{"compound": "S substitution for Al at the (101)[010] symmetric tilt GB in CuAl₂ (θ phase)", "system": "Al-site substitution, d = 2.4 Å from the GB plane, GB area per solute 0.92 nm²", "method": "r2SCAN", "remark": "not checked against measurements; a lower structure of the clean boundary exists; the solute relaxes over 1 Å off that site", "segregation energy E_seg (zero: solute substituting in bulk CuAl₂, negative: bound) [eV]": -0.17}
{"compound": "an isolated pair of neutral B and Na atoms", "system": "lowest electronic state found, relative to the separate atoms", "method": "scalar-relativistic ωB97M-V", "remark": "not checked against measurements", "interatomic potential energy U(r) at r = 1.2 Å [eV]": 8.832, "interatomic potential energy U(r) at r = 1.3 Å [eV]": 6.421, "interatomic potential energy U(r) at r = 1.4 Å [eV]": 4.568, "interatomic potential energy U(r) at r = 1.5 Å [eV]": 3.131, "interatomic potential energy U(r) at r = 1.6 Å [eV]": 2.035, "interatomic potential energy U(r) at r = 1.8 Å [eV]": 0.634}
{"compound": "monoclinic HfO2", "space_group": "P21/c", "system": "Re on Hf's site, net spin 2 μB at charge +1 and 3 μB at charge 0", "method": "HSE06 + one-dimensional multiphonon theory", "remark": "a lower electronic state was found; the host also self-traps holes; from an extrapolated curve; depends on where the coupling is taken; such values missed their lab check badly, and real capture can be far faster", "hole-capture cross section of the 0 charge state at room temperature, direct multiphonon process [cm²]": 2.4e-21, "hole-capture cross section of the 0 charge state at 150 K, direct multiphonon process [cm²]": 2e-22, "hole-capture cross section of the 0 charge state at 450 K, direct multiphonon process [cm²]": 2.5e-20, "direct multiphonon hole capture coefficient at room temperature for the defect in charge state 0 [cm³/s]": 1.6e-14, "local Arrhenius activation energy of the cross-section for capturing a hole at charge 0, near 300 K [eV]": 0.13}
{"compound": "amorphous InGaZnO₄ with a low mass density of 5.53 g cm⁻³", "system": "O atom (neighbours Ga at 1.94 Å (which has 3 O), Ga at 1.94 Å (4 O), Zn at 2.17 Å (4 O), In at 2.27 Å (4 O); 2.7 Å from the defect) at an O vacancy holding one H (charge +1; as H on metal; the missing O was bonded to 1 In and 2 Ga; nearest metals Ga at 1.8 Å, Ga at 1.8 Å, In at 2.2 Å, Zn at 3.4 Å and In at 3.4 Å)", "method": "LAK on r²SCAN geometries", "remark": "such values missed their lab check; a learned potential made the glass", "¹⁷O quadrupolar coupling constant C_Q [MHz]": -2.97, "electric-field-gradient (EFG) asymmetry η": 0.66}
{"compound": "aqueous [NiBr(H₂O)₅]⁺ ion", "system": "octahedral structure, 2S + 1 = 3", "method": "B3LYP-D4/C-PCM with no outer waters", "interatomic distance between bonded nickel and bromine atoms [angstrom]": 2.527, "shortest Ni–OH2 bond length [angstrom]": 2.097, "longest Ni–water bond distance [angstrom]": 2.111}
{"compound": "Al8Mo3", "space_group": "C2/m", "system": "0.2 at.% excess Al, cell with β = 101°", "method": "PBEsol + dilute-defect thermodynamics", "remark": "the same calculation in r2SCAN missed its lab check on diffusion in compounds; a lower path may exist", "effective activation energy of Mo vacancy diffusion along the c axis at 300 °C (formation + migration) [eV]": 4.54, "total effective activation energy Q_c for diffusion parallel to the c axis by the Al antisite/vacancy defect pair at 300 °C, sum of formation and migration terms [eV]": 5.37, "total effective activation energy Q_c for diffusion parallel to the c axis by the Mo antisite/vacancy defect pair at 300 °C, sum of formation and migration terms [eV]": 7.35, "effective activation energy for divacancy-mediated diffusion along the c axis at 300 °C (formation + migration) [eV]": 5.91, "Q_eff (Mo interstitial, ∥ c, 300 °C), formation plus migration [eV]": 7.49}
{"compound": "HfZrO4", "space_group": "Pc", "system": "vacancy of Zr next to interstitial H, an ordered alloy, in its lowest form at each charge", "method": "HSE06", "remark": "not checked against measurements", "(-1/-3) charge transition level above the VBM at -1.5% hydrostatic volume change [eV]": 1.731, "(-1/-3) charge transition level above the VBM at +1.5% hydrostatic volume change [eV]": 1.687, "Fermi level above E_V at which the stable charge state changes between -1 and -3, with -2% biaxial strain in the (001) plane [eV]": 1.768, "Fermi level above E_V at which the stable charge state changes between -1 and -3, with +2% biaxial strain in the (001) plane [eV]": 1.653, "thermodynamic transition level ε(-1/-3) relative to the valence band maximum, uniaxial stress along [100] giving -1% strain [eV]": 1.729, "thermodynamic transition level ε(-1/-3) relative to the valence band maximum, uniaxial stress along [100] giving +1% strain [eV]": 1.688}
{"compound": "AlRu", "space_group": "Pm-3m", "system": "Ru vacancy (V(Ru))", "method": "PBEsol + dilute-defect thermodynamics", "remark": "the same calculation in r2SCAN missed its lab check on diffusion in compounds; uses lower magnetic states in which it wasn't relaxed", "apparent defect formation energy at 300 °C, stoichiometric composition [eV]": 1.58, "E_f^eff (300 °C, 0.2 at.% excess Al) [eV]": 1.01, "E_f^eff (300 °C, 0.2 at.% excess Ru) [eV]": 2.16}
{"compound": "clean (111) facet of Cu", "system": "reaction AlMe3 → C3H8Al* + H* (by C-H scission; AlMe3 = trimethylaluminium) at a full inhibitor layer of butanethiol (bound by BuSH → C4H9S* + ½ H2; 6.1 per nm²), at a gas pressure of 10 Pa, in a 1.48 nm² simulation cell", "method": "transition-state theory on rev-vdW-DF2//r²SCAN+rVV10", "remark": "not checked against measurements; a structure isn't fully relaxed; from a constrained structure, not a true saddle; includes a rearrangement of the surface; the inhibitors move aside, over an unknown barrier; with estimated vibrations", "log10 of the first-order rate constant for reaction of the adsorbed species, in s⁻¹, at 250 °C": -19.3}
{"compound": "In-Ga-Zn oxide (amorphous, 4:1:1 metal atomic ratio)", "system": "Zn atom (bonded to 4 O; 2.31 Å from the defect) at interstitial H (charge -1; as a hydroxyl; nearest metals Zn at 2.3 Å, Ga at 2.5 Å, In at 2.5 Å, Zn at 2.7 Å and Ga at 2.8 Å)", "method": "LAK on r²SCAN geometries", "remark": "such values missed their lab check; a learned potential made the glass; it may ionize in a larger cell; metals trap two of the electrons, and in HSE06 such forms are almost never as stable as charge +1", "⁶⁷Zn quadrupolar coupling constant C_Q [MHz]": 21.5}
{"compound": "decomposition of adsorbed cyclo[CH(SiH)CHCHCHCH] to adsorbed cyclo[CH(Si)CHCHCHCH] and adsorbed H on Si-terminated tetragonal MoSi₂(112)", "method": "r²SCAN+rVV10//rev-vdW-DF2", "remark": "not checked against measurements; the surface itself rearranges", "reaction energy for separately adsorbed reactants and products [eV]": -0.18}
{"compound": "gaseous Ga(OH2)", "system": "name: aquagallium", "method": "ωB97M-V//ωB97X-D3(BJ)", "spin multiplicity of the ground state": 2}
{"compound": "Rh thermal ALD on Rh(111) with CpRh(cod) as precursor and O₂ as co-reactant", "system": "doses: 10 Pa for 2 s then 100 Pa for 10 s, with 5 s purges, cod: 1,5-cyclooctadiene", "method": "a mean-field microkinetic model on r²SCAN+rVV10//rev-vdW-DF2 (worse than guessing on published processes)", "remark": "this model missed its lab check; the model has no sink for the precursor's carbon, so any that stays limits growth; the slab's lower magnetic state isn't used; self-limited growth", "net areal density of Rh atoms added per cycle at 300 °C [atoms/nm²]": 1.7, "net areal density of Rh atoms added per cycle at 400 °C [atoms/nm²]": 1.6}
{"compound": "the gas-phase dissociation InCl3(CO) → InCl2(CO) + Cl", "method": "PBE0-D3(BJ)//ωB97X-D3(BJ)", "remark": "not checked against measurements", "ΔE_diss(0 K) [eV]": 3.75}
{"compound": "the (21-33) twin boundary in hcp Hf", "method": "r2SCAN", "remark": "this method missed its lab check", "GB energy [J/m^2]": 0.917, "ΔV/A [angstrom]": 0.20}
{"compound": "ZrO₂:La (monoclinic P21/c, La = 12.5% of cations, compensating V_O = 3.12% of O sites, adjacent cation planes ⊥ polar-phase b filled sequentially with La)", "system": "unstrained Zr₂₈La₄O₆₂ supercell", "method": "r²SCAN+rVV10", "remark": "not checked against measurements", "shortest pseudocubic lattice parameter [angstrom]": 5.211, "intermediate pseudocubic lattice constant [angstrom]": 5.248, "longest pseudocubic lattice parameter [angstrom]": 5.345}
{"compound": "α-AlLuB₄", "system": "r2SCAN cell and atomic positions, with b > a > c", "method": "r²SCAN+SOC", "a-axis ρ₀λ figure of merit in the constant-mean-free-path approximation [×10⁻¹⁶ Ω m²]": 33.2, "b-axis ρ₀λ figure of merit in the constant-mean-free-path approximation [×10⁻¹⁶ Ω m²]": 33.2, "ρ₀λ product along c (constant mean free path approximation) [×10⁻¹⁶ Ω m²]": 13.6, "product of bulk resistivity and electron mean free path ρ_0λ (constant λ, conductivity averaged over directions) [×10⁻¹⁶ Ω m²]": 22.4}
{"compound": "gaseous CrO2Br2", "system": "name: dibromodioxochromium", "method": "B2GP-PLYP-D3(BJ)//ωB97X-D3(BJ)", "remark": "not checked against measurements; the double hybrid and the other functionals disagree; spin-contaminated", "vertical IP [eV]": 11.65, "adiabatic IE with rearrangement upon ionization [eV]": 13.35, "vertical electron affinity [eV]": 1.54, "EA_ad [eV]": 1.23, "VDE (anion) [eV]": 1.25}
{"compound": "N₂H₄/Si(100)-(2×1) with NH₂ and H on opposite ends of each dimer and every NH₂ on the same side of the row", "system": "molecular adsorption, coverage 0.85 nm⁻²", "method": "r²SCAN+rVV10", "shortest hydrogen bond donated by surface N-H groups, H···N distance [angstrom]": 2.07, "largest Δd(N-H) on adsorption [angstrom]": 0.006, "maximum change in N–N bond length upon adsorption [angstrom]": 0.000}
{"compound": "Al", "space_group": "Fm-3m", "system": "randomly distributed substitutional P on Al sites, 2.9 for every 100 atomic sites of the perfect crystal", "method": "LDA on PBEsol geometries", "electronic density of states at the Fermi energy, N(E_F) [states/(eV atom)]": 0.40}
{"compound": "bare Mo(110)", "system": "reaction F* + H* → HF (ligand's removal by adsorbed hydrogen; following HF → F* + H*), 1.12 nm² cell", "method": "RPBE//r²SCAN+rVV10", "remark": "not checked against measurements", "reaction energy ΔE_r to the isolated products [eV]": 1.49, "ΔE_rxn (adsorbed products, before desorption) [eV]": 1.46, "desorption energy of the gas-phase product [eV]": 0.03}
{"compound": "a-Si₃N₄ slab terminated by NH₂ (4.3 nm⁻²) and NH (4.3 nm⁻²)", "system": "imidazole adsorbed, cell footprint 1.16 nm²", "method": "r²SCAN+rVV10", "remark": "one patch of a glass that a learned potential made; the slab has a lower form", "change in surface dipole moment per simulation cell upon adsorption (positive when its positive end faces outward) [e Å]": -0.31, "ΔE_ZPE of adsorption [eV]": 0.06, "adsorption entropy ΔS_ads at 250 °C and 1 bar, harmonic approximation [J/(mol K)]": -171}
{"compound": "breaking of the Ga-As bond in a cluster model of GaAs, Ga(OH)₂(H₂O)-AsH₂, on reaction with HF₂⁻ in the aqueous phase", "system": "1 M etchant, 3 more waters treated explicitly, bond from the metal to the incoming group forms first", "method": "r²SCAN-D4/SMD//B3LYP-D4", "remark": "this method missed its lab check; includes the metal's uptake of water; the metal may hold too few waters", "Gibbs free energy of the reactant complex relative to the separated reactants at 25 °C [kJ/mol]": -17.1, "Gibbs free energy of the first transition state (Ga-F bond formation) relative to the separated reactants at 25 °C [kJ/mol]": 16.8, "G(first intermediate) − G(separated reactants) at 25 °C (intermediate with the bond intact and a new non-water group on the metal) [kJ/mol]": -27.7, "ΔG of TS2 vs. separated reactants (H transfer, 25 °C) [kJ/mol]": 31.3, "relative Gibbs energy ΔG of INT2 (bond uncleaved, incoming non-water group bound to the metal, 25 °C, separated reactants as zero) [kJ/mol]": 23.3, "ΔG_PC relative to isolated reactants (T = 25 °C) [kJ/mol]": -31.4}
{"compound": "HfO₂:Sr (6.25 cat%) in the monoclinic P21/c phase with compensating V_O on 3.12% of sites", "system": "fully relaxed, single Hf₃₀Sr₂O₆₂ SQS", "method": "LDA", "remark": "not checked against measurements", "energy relative to the polar o-phase (Pca2_1) [meV per formula unit]": -8.9}